Task: estimate the r²SCAN+rVV10 result for an N atom (bonded to 3 Si, and to Ge of the surface) of intact adsorbed trisilylamine on bare Ge(100), with buckled dimers (p(2×2)) (coverage 0.78 per nm²) (remark: at best metastable, as a reacted form is lower).
Answer: shortest bond length N-Si 1.79 Å, longest bond length N-Si 1.81 Å, bond length N-Ge (to the surface) 2.21 Å and height above the adsorbate-free surface's top heavy atom 1.5 Å

Task: estimate the r²SCAN+rVV10 result for a surface N atom (bonded to 2 Si, and to C of the adsorbate; 0.3 Å below the adsorbate-free surface's top heavy atom; one of 2 alike) beside intact adsorbed CoCp(CO)2 on bare β-Si3N4(0001) (coverage 0.67 per nm²) (remark: the surface is metastable, as it has a lower form).
Answer: shortest bond length N-Si 1.75 Å, longest bond length N-Si 1.77 Å and bond length N-C (to the adsorbate) 1.35 Å